crystal; space group; method; result
Sn2GeSi7; Imm2; DFT (PBEsol); bulk modulus 77 GPa
Ag2CoAl; Fm-3m; DFT (PBE); formation energy 0.2 eV per atom